Computed values

At the r2SCAN level, a Zn atom (neighbours O at 1.93, 1.95 and 2.10 Å; H at 1.60 Å; nearest metal Ga at 2.78 Å; 1.6 Å from the defect) at interstitial H (charge -1; as H on metal; nearest metals Zn at 1.6 Å, Ga at 2.0 Å, Zn at 2.2 Å, Zn at 2.8 Å and Ga at 2.9 Å) in a-InGaZnO4 cooled at a rate of 3 × 10¹² K/s (remark: not checked against measurements; a learned potential made the glass; usually not the lowest form at this charge; without the cell's charged background, about 0.2 eV higher per unit of positive charge; with the core hole its sign may differ) shows an initial-state Zn 1s binding-energy shift (relative to its element's mean in the defect-free film) of 0.61 eV and an initial-state Zn 1s binding-energy shift (relative to the same atom without the defect) of 0.09 eV.